[r2SCAN] indium zinc oxide (amorphous, 2 In per 1 Zn), O atom (bonded to 3 In; 3.90 Å from the defect) at an O vacancy holding two H (charge 0; as two H on metals; the missing O was bonded to 3 In and 1 Zn; nearest metals In at 2.0 Å, In at 2.1 Å, In at 2.4 Å, Zn at 2.7 Å and In at 3.3 Å) (remark: not checked against measurements; a learned potential made the glass; with the core hole its sign may differ): initial-state O 1s core-level binding energy shift relative to the O average in the defect-free film = -0.15 eV, ΔEB(O 1s, initial state) with respect to the same site in the defect-free cell = -0.10 eV
[r2SCAN] Ga2O3 (amorphous), O atom (bonded to 3 Ga; to 4 Ga without the defect; 3.39 Å from the defect) at an O vacancy (charge 0; the missing O was bonded to 2 Ga; nearest metals Ga at 1.4 Å, Ga at 1.6 Å, Ga at 2.7 Å, Ga at 3.6 Å and Ga at 3.6 Å) (remark: not checked against measurements; a learned potential made the glass; with the core hole its sign may differ): initial-state O 1s core-level binding energy shift relative to the O average in the defect-free film = -0.47 eV, ΔEB(O 1s, initial state) with respect to the same site in the defect-free cell = -0.22 eV
[r2SCAN] amorphous mixed oxide of indium, gallium and zinc in the atomic proportions 1:2:1, O atom (bonded to 2 Ga and 2 Zn; 2.72 Å from the defect) at interstitial H (charge +1; as a hydroxyl; nearest metals Zn at 2.4 Å, Ga at 2.5 Å, In at 2.7 Å, Zn at 2.8 Å and Zn at 2.9 Å) (remark: not checked against measurements; a learned potential made the glass; without the cell's charged background, about 0.2 eV higher per unit of positive charge; with the core hole its sign may differ): initial-state O 1s core-level binding energy shift relative to the O average in the defect-free film = 0.90 eV, ΔEB(O 1s, initial state) with respect to the same site in the defect-free cell = 0.30 eV
[r2SCAN] amorphous mixed oxide of indium, gallium and zinc in the atomic proportions 1:3:6, O atom (bonded to 2 In and 2 Zn; 2.85 Å from the defect) at an O vacancy (charge +2; the missing O was bonded to 1 In and 3 Zn; nearest metals Zn at 2.2 Å, Zn at 2.2 Å, Zn at 2.3 Å, In at 2.4 Å and Zn at 3.0 Å) (remark: not checked against measurements; a learned potential made the glass; includes a lasting rearrangement of the glass; without the cell's charged background, about 0.2 eV higher per unit of positive charge; with the core hole its sign may differ): initial-state O 1s core-level binding energy shift relative to the O average in the defect-free film = 0.04 eV, ΔEB(O 1s, initial state) with respect to the same site in the defect-free cell = 0.38 eV
[r2SCAN] amorphous mixed oxide of indium, gallium and zinc in the atomic proportions 4:1:1, O atom (neighbours Zn at 1.96 Å (which has 5 O), In at 2.04 Å (5 O), In at 2.06 Å (6 O); 3.15 Å from the defect) at an O vacancy holding one H (charge -1; as H on metal; the missing O was bonded to 3 In; nearest metals In at 1.4 Å, In at 2.2 Å, In at 2.6 Å, In at 3.6 Å and Ga at 3.8 Å) (remark: not checked against measurements; a learned potential made the glass; metals trap two of the electrons, and in HSE06 such forms are almost never as stable as charge +1; includes a lasting rearrangement of the glass; without the cell's charged background, about 0.2 eV higher per unit of positive charge; with the core hole its sign may differ): initial-state O 1s core-level binding energy shift relative to the O average in the defect-free film = -0.84 eV, ΔEB(O 1s, initial state) with respect to the same site in the defect-free cell = -0.78 eV
[r2SCAN] indium zinc oxide (amorphous, 1 In per 2 Zn), O atom (bonded to 3 In; 2.98 Å from the defect) at an O vacancy holding two H (charge +2; as one H on metal and a hydroxyl; the missing O was bonded to 2 In and 2 Zn; nearest metals Zn at 1.9 Å, In at 2.4 Å, Zn at 2.7 Å, In at 2.7 Å and Zn at 3.1 Å) (remark: not checked against measurements; a learned potential made the glass; without the cell's charged background, about 0.2 eV higher per unit of positive charge; with the core hole its sign may differ): initial-state O 1s core-level binding energy shift relative to the O average in the defect-free film = -0.38 eV, ΔEB(O 1s, initial state) with respect to the same site in the defect-free cell = 0.10 eV
[r2SCAN] indium gallium oxide (amorphous, 1 In per 1 Ga), O atom (neighbours In at 2.15 Å (which has 5 O), In at 2.15 Å (6 O), In at 2.15 Å (5 O)), non-defective cell, melt-quench realization 6 (remark: not checked against measurements; a learned potential made the glass): initial-state O 1s core-level binding energy shift relative to the O average in the defect-free film = -0.03 eV
[r2SCAN] amorphous InGaZnO4 of low density (4.75 g/cm³), O atom (bonded to 2 Ga and 1 Zn; 3.63 Å from the defect) at an O vacancy holding two H (charge 0; as two H on metals; the missing O was bonded to 2 In, 1 Ga and 1 Zn; nearest metals In at 2.0 Å, Ga at 2.3 Å, Zn at 2.6 Å, In at 2.6 Å and Zn at 3.5 Å) (remark: not checked against measurements; a learned potential made the glass; includes a lasting rearrangement of the glass; with the core hole its sign may differ): initial-state O 1s core-level binding energy shift relative to the O average in the defect-free film = 0.10 eV, ΔEB(O 1s, initial state) with respect to the same site in the defect-free cell = 0.13 eV
[r2SCAN] gallium zinc oxide (amorphous, 1 Ga per 2 Zn), O atom (bonded to 4 Zn; 3.96 Å from the defect) at interstitial H (charge +1; as a hydroxyl; nearest metals Ga at 2.4 Å, Zn at 2.5 Å, Zn at 2.6 Å, Zn at 2.8 Å and Ga at 2.9 Å) (remark: not checked against measurements; a learned potential made the glass; includes a lasting rearrangement of the glass; without the cell's charged background, about 0.2 eV higher per unit of positive charge; with the core hole its sign may differ): initial-state O 1s core-level binding energy shift relative to the O average in the defect-free film = 0.39 eV, ΔEB(O 1s, initial state) with respect to the same site in the defect-free cell = 0.29 eV
[r2SCAN] amorphous In2O3, O atom (bonded to 3 In; 3.39 Å from the defect) at interstitial H (charge -1; as H on metal; nearest metals In at 1.7 Å, In at 2.2 Å, In at 2.6 Å, In at 2.8 Å and In at 2.9 Å) (remark: not checked against measurements; a learned potential made the glass; usually not the lowest form at this charge; without the cell's charged background, about 0.2 eV higher per unit of positive charge; with the core hole its sign may differ): initial-state O 1s core-level binding energy shift relative to the O average in the defect-free film = 0.11 eV, ΔEB(O 1s, initial state) with respect to the same site in the defect-free cell = 0.14 eV
[r2SCAN] indium gallium oxide (amorphous, 2 In per 1 Ga), O atom (bonded to 3 In and 1 Ga; 3.70 Å from the defect) at an O vacancy (charge +2; the missing O was bonded to 4 In; nearest metals In at 2.2 Å, In at 2.3 Å, In at 2.3 Å, In at 2.5 Å and In at 3.6 Å) (remark: not checked against measurements; a learned potential made the glass; without the cell's charged background, about 0.2 eV higher per unit of positive charge; with the core hole its sign may differ): initial-state O 1s core-level binding energy shift relative to the O average in the defect-free film = 0.12 eV, ΔEB(O 1s, initial state) with respect to the same site in the defect-free cell = 0.11 eV
[r2SCAN] amorphous In-Ga-Zn oxide (In:Ga:Zn = 1:4:1), O atom (bonded to 1 Ga and 2 Zn; 3.99 Å from the defect) at interstitial H (charge +1; as a hydroxyl; nearest metals Ga at 2.3 Å, In at 2.8 Å, Ga at 3.0 Å, Zn at 3.1 Å and Ga at 3.2 Å) (remark: not checked against measurements; a learned potential made the glass; includes a lasting rearrangement of the glass; without the cell's charged background, about 0.2 eV higher per unit of positive charge; with the core hole its sign may differ): initial-state O 1s core-level binding energy shift relative to the O average in the defect-free film = -0.50 eV, ΔEB(O 1s, initial state) with respect to the same site in the defect-free cell = 0.16 eV
[r2SCAN] gallium zinc oxide (amorphous, 2 Ga per 1 Zn), O atom (bonded to 1 Ga and 2 Zn; to 1 Ga and 3 Zn without the defect; 3.13 Å from the defect) at an O vacancy holding two H (charge 0; as two H on metals; the missing O was bonded to 2 Ga and 2 Zn; nearest metals Ga at 2.2 Å, Ga at 2.4 Å, Zn at 2.5 Å, Zn at 2.6 Å and Ga at 3.6 Å) (remark: not checked against measurements; a learned potential made the glass; with the core hole its sign may differ): initial-state O 1s core-level binding energy shift relative to the O average in the defect-free film = -0.49 eV, ΔEB(O 1s, initial state) with respect to the same site in the defect-free cell = -0.31 eV
[r2SCAN] indium zinc oxide (amorphous, 5 In per 1 Zn), O atom (neighbours In at 2.14 Å (which has 5 O), In at 2.14 Å (6 O), In at 2.23 Å (6 O), In at 2.30 Å (6 O)), non-defective cell, melt-quench realization 6 (remark: not checked against measurements; a learned potential made the glass): initial-state O 1s core-level binding energy shift relative to the O average in the defect-free film = -0.07 eV
[r2SCAN] amorphous mixed oxide of indium, gallium and zinc in the atomic proportions 1:1:2, O atom (bonded to 1 In and 2 Ga; 2.84 Å from the defect) at an O vacancy with one H 2.1 Å away (charge -1; as H on metal; the missing O was bonded to 1 Ga and 3 Zn; the metals nearest to the vacant site are Ga at 1.5 Å, Zn at 1.7 Å, Zn at 1.8 Å, Zn at 2.0 Å and Zn at 3.3 Å) (remark: not checked against measurements; a learned potential made the glass; it may ionize in a larger cell; metals trap two of the electrons, and in HSE06 such forms are almost never as stable as charge +1; without the cell's charged background, about 0.2 eV higher per unit of positive charge; with the core hole its sign may differ): initial-state O 1s core-level binding energy shift relative to the O average in the defect-free film = -0.07 eV, ΔEB(O 1s, initial state) with respect to the same site in the defect-free cell = -0.32 eV
[r2SCAN] amorphous In-Ga-Zn oxide (In:Ga:Zn = 5:1:3), O atom (bonded to 3 In and 1 Zn; 2.24 Å from the defect) at interstitial H (charge -1; as H on metal; nearest metals In at 1.8 Å, In at 2.0 Å, Zn at 2.5 Å, Zn at 2.7 Å and In at 2.9 Å) (remark: not checked against measurements; a learned potential made the glass; usually not the lowest form at this charge; without the cell's charged background, about 0.2 eV higher per unit of positive charge; with the core hole its sign may differ): initial-state O 1s core-level binding energy shift relative to the O average in the defect-free film = 0.17 eV, ΔEB(O 1s, initial state) with respect to the same site in the defect-free cell = -0.20 eV
[r2SCAN] amorphous mixed oxide of indium, gallium and zinc in the atomic proportions 3:1:1, O atom (bonded to 4 In; 3.86 Å from the defect) at an O vacancy holding one H (charge +1; as H on metal; the missing O was bonded to 1 In and 2 Ga; nearest metals Ga at 1.9 Å, Ga at 2.2 Å, In at 2.8 Å, In at 3.4 Å and In at 3.5 Å) (remark: not checked against measurements; a learned potential made the glass; without the cell's charged background, about 0.2 eV higher per unit of positive charge; with the core hole its sign may differ): initial-state O 1s core-level binding energy shift relative to the O average in the defect-free film = 0.10 eV, ΔEB(O 1s, initial state) with respect to the same site in the defect-free cell = 0.11 eV
[r2SCAN] indium gallium oxide (amorphous, 3 In per 1 Ga), O atom (bonded to 4 In; 3.18 Å from the defect) at an O vacancy (charge +2; the missing O was bonded to 2 In and 1 Ga; nearest metals Ga at 2.0 Å, In at 2.5 Å, In at 3.0 Å, In at 3.2 Å and Ga at 3.4 Å) (remark: not checked against measurements; a learned potential made the glass; includes a lasting rearrangement of the glass; without the cell's charged background, about 0.2 eV higher per unit of positive charge; with the core hole its sign may differ): initial-state O 1s core-level binding energy shift relative to the O average in the defect-free film = 0.07 eV, ΔEB(O 1s, initial state) with respect to the same site in the defect-free cell = -0.06 eV
[r2SCAN] amorphous In-Ga-Zn oxide (In:Ga:Zn = 2:1:1), O atom (bonded to 2 In and 1 Ga; to 3 In and 1 Ga without the defect; 2.74 Å from the defect) at an O vacancy holding one H (charge -1; as H on metal; the missing O was bonded to 3 In and 1 Zn; nearest metals In at 1.8 Å, In at 2.1 Å, Zn at 2.2 Å, In at 2.3 Å and Ga at 3.2 Å) (remark: not checked against measurements; a learned potential made the glass; it may ionize in a larger cell; metals trap two of the electrons, and in HSE06 such forms are almost never as stable as charge +1; without the cell's charged background, about 0.2 eV higher per unit of positive charge; with the core hole its sign may differ): initial-state O 1s core-level binding energy shift relative to the O average in the defect-free film = -0.81 eV, ΔEB(O 1s, initial state) with respect to the same site in the defect-free cell = -0.18 eV
[r2SCAN] amorphous mixed oxide of indium, gallium and zinc in the atomic proportions 2:1:2, O atom (bonded to 2 In, 1 Ga and 1 Zn; 3.61 Å from the defect) at interstitial H (charge +1; as a hydroxyl; nearest metals In at 2.6 Å, Zn at 2.7 Å, In at 2.7 Å, Ga at 2.7 Å and In at 3.0 Å) (remark: not checked against measurements; a learned potential made the glass; without the cell's charged background, about 0.2 eV higher per unit of positive charge; with the core hole its sign may differ): initial-state O 1s core-level binding energy shift relative to the O average in the defect-free film = 0.09 eV, ΔEB(O 1s, initial state) with respect to the same site in the defect-free cell = 0.07 eV
[r2SCAN] indium zinc oxide (amorphous, 1 In per 5 Zn), O atom (bonded to 2 In and 2 Zn; 3.05 Å from the defect) at an O vacancy (charge 0; the missing O was bonded to 2 In and 2 Zn; nearest metals Zn at 1.7 Å, In at 1.9 Å, In at 2.3 Å, Zn at 2.3 Å and Zn at 2.9 Å) (remark: not checked against measurements; a learned potential made the glass; it may ionize in a larger cell; with the core hole its sign may differ): initial-state O 1s core-level binding energy shift relative to the O average in the defect-free film = 0.14 eV, ΔEB(O 1s, initial state) with respect to the same site in the defect-free cell = 0.07 eV
[r2SCAN] indium zinc oxide (amorphous, 1 In per 3 Zn), O atom (bonded to 4 Zn; 3.73 Å from the defect) at interstitial H (charge +1; as a hydroxyl; nearest metals Zn at 2.3 Å, Zn at 2.5 Å, In at 2.8 Å, In at 2.8 Å and In at 3.0 Å) (remark: not checked against measurements; a learned potential made the glass; includes a lasting rearrangement of the glass; without the cell's charged background, about 0.2 eV higher per unit of positive charge; with the core hole its sign may differ): initial-state O 1s core-level binding energy shift relative to the O average in the defect-free film = 0.05 eV, ΔEB(O 1s, initial state) with respect to the same site in the defect-free cell = -0.06 eV
[r2SCAN] amorphous In-Ga-Zn oxide (In:Ga:Zn = 10:1:1), O atom (bonded to 4 In; to 3 In without the defect; 3.73 Å from the defect) at two interstitial H from a split H2 (charge 0; as one H on metal and a hydroxyl; the metals nearest to either H are In at 1.9 Å, In at 2.0 Å, In at 2.5 Å, In at 2.6 Å and In at 2.7 Å) (remark: not checked against measurements; a learned potential made the glass; with the core hole its sign may differ): initial-state O 1s core-level binding energy shift relative to the O average in the defect-free film = -0.10 eV, ΔEB(O 1s, initial state) with respect to the same site in the defect-free cell = 0.13 eV
[r2SCAN] amorphous Ga-Zn oxide (Ga:Zn = 1:5), O atom (bonded to 4 Zn; 2.95 Å from the defect) at an O vacancy holding two H (charge +2; as one H on metal and a hydroxyl; the missing O was bonded to 4 Zn; nearest metals Zn at 1.9 Å, Zn at 2.0 Å, Zn at 2.4 Å, Zn at 2.7 Å and Zn at 3.5 Å) (remark: not checked against measurements; a learned potential made the glass; without the cell's charged background, about 0.2 eV higher per unit of positive charge; with the core hole its sign may differ): initial-state O 1s core-level binding energy shift relative to the O average in the defect-free film = 0.21 eV, ΔEB(O 1s, initial state) with respect to the same site in the defect-free cell = 0.26 eV
[r2SCAN] gallium zinc oxide (amorphous, 5 Ga per 1 Zn), O atom (bonded to 3 Ga; 2.70 Å from the defect) at an O vacancy holding one H (charge +1; as H on metal; the missing O was bonded to 2 Ga and 1 Zn; nearest metals Ga at 2.0 Å, Ga at 2.0 Å, Zn at 2.6 Å, Ga at 3.1 Å and Ga at 3.3 Å) (remark: not checked against measurements; a learned potential made the glass; without the cell's charged background, about 0.2 eV higher per unit of positive charge; with the core hole its sign may differ): initial-state O 1s core-level binding energy shift relative to the O average in the defect-free film = 0.60 eV, ΔEB(O 1s, initial state) with respect to the same site in the defect-free cell = 0.16 eV
[r2SCAN] amorphous mixed oxide of indium, gallium and zinc in the atomic proportions 2:3:1, O atom (bonded to 2 In and 2 Ga; 2.89 Å from the defect) at interstitial H (charge +1; as a hydroxyl; nearest metals Ga at 2.4 Å, Ga at 2.5 Å, Ga at 2.9 Å, Ga at 2.9 Å and In at 3.4 Å) (remark: not checked against measurements; a learned potential made the glass; without the cell's charged background, about 0.2 eV higher per unit of positive charge; with the core hole its sign may differ): initial-state O 1s core-level binding energy shift relative to the O average in the defect-free film = 0.08 eV, ΔEB(O 1s, initial state) with respect to the same site in the defect-free cell = 0.05 eV
[r2SCAN] indium gallium oxide (amorphous, 1 In per 5 Ga), O atom (of a hydroxyl; neighbours Ga at 1.87 Å (which has 5 O), In at 2.19 Å (6 O); H at 1.040 Å; 1.04 Å from the defect) at interstitial H (charge +1; as a hydroxyl; nearest metals Ga at 2.3 Å, Ga at 2.5 Å, In at 2.5 Å, Ga at 2.6 Å and Ga at 3.0 Å) (remark: not checked against measurements; a learned potential made the glass; without the cell's charged background, about 0.2 eV higher per unit of positive charge; with the core hole its sign may differ): initial-state O 1s core-level binding energy shift relative to the O average in the defect-free film = -0.09 eV, ΔEB(O 1s, initial state) with respect to the same site in the defect-free cell = 0.19 eV
[r2SCAN] amorphous mixed oxide of indium, gallium and zinc in the atomic proportions 1:1:4, O atom (bonded to 2 Ga and 1 Zn; 2.81 Å from the defect) at an O vacancy (charge +2; the missing O was bonded to 1 In, 1 Ga and 2 Zn; nearest metals Zn at 2.6 Å, In at 2.6 Å, Ga at 2.7 Å, Zn at 2.8 Å and Ga at 3.2 Å) (remark: not checked against measurements; a learned potential made the glass; without the cell's charged background, about 0.2 eV higher per unit of positive charge; with the core hole its sign may differ): initial-state O 1s core-level binding energy shift relative to the O average in the defect-free film = -0.08 eV, ΔEB(O 1s, initial state) with respect to the same site in the defect-free cell = 0.10 eV
[r2SCAN] indium gallium oxide (amorphous, 1 In per 2 Ga), O atom (bonded to 1 In and 2 Ga; 3.42 Å from the defect) at an O vacancy (charge 0; the missing O was bonded to 1 In and 2 Ga; nearest metals In at 1.6 Å, Ga at 1.7 Å, Ga at 2.4 Å, Ga at 3.2 Å and Ga at 3.7 Å) (remark: not checked against measurements; a learned potential made the glass; with the core hole its sign may differ): initial-state O 1s core-level binding energy shift relative to the O average in the defect-free film = 0.14 eV, ΔEB(O 1s, initial state) with respect to the same site in the defect-free cell = -0.12 eV
[r2SCAN] amorphous mixed oxide of indium, gallium and zinc in the atomic proportions 5:1:6, O atom (bonded to 4 Zn; 2.78 Å from the defect) at an O vacancy holding two H (charge 0; as two H on metals; the missing O was bonded to 1 In and 2 Zn; nearest metals Zn at 1.9 Å, In at 2.1 Å, Zn at 2.1 Å, Zn at 2.8 Å and Zn at 3.0 Å) (remark: not checked against measurements; a learned potential made the glass; includes a lasting rearrangement of the glass; with the core hole its sign may differ): initial-state O 1s core-level binding energy shift relative to the O average in the defect-free film = -0.09 eV, ΔEB(O 1s, initial state) with respect to the same site in the defect-free cell = -0.16 eV
[r2SCAN] gallium zinc oxide (amorphous, 1 Ga per 1 Zn), O atom (bonded to 2 Ga and 1 Zn; 2.90 Å from the defect) at an O vacancy holding one H (charge +1; as H on metal; the missing O was bonded to 2 Ga and 1 Zn; nearest metals Ga at 1.8 Å, Ga at 2.7 Å, Zn at 3.0 Å, Zn at 3.5 Å and Ga at 3.6 Å) (remark: not checked against measurements; a learned potential made the glass; without the cell's charged background, about 0.2 eV higher per unit of positive charge; with the core hole its sign may differ): initial-state O 1s core-level binding energy shift relative to the O average in the defect-free film = 0.12 eV, ΔEB(O 1s, initial state) with respect to the same site in the defect-free cell = 0.05 eV
[r2SCAN] indium zinc oxide (amorphous, 1 In per 1 Zn), O atom (bonded to 2 In and 2 Zn; 3.47 Å from the defect) at interstitial H (charge -1; as a hydroxyl; nearest metals Zn at 2.5 Å, Zn at 2.6 Å, Zn at 2.7 Å, In at 2.9 Å and Zn at 3.2 Å) (remark: not checked against measurements; a learned potential made the glass; it may ionize in a larger cell; metals trap two of the electrons, and in HSE06 such forms are almost never as stable as charge +1; without the cell's charged background, about 0.2 eV higher per unit of positive charge; with the core hole its sign may differ): initial-state O 1s core-level binding energy shift relative to the O average in the defect-free film = -0.18 eV, ΔEB(O 1s, initial state) with respect to the same site in the defect-free cell = 0.02 eV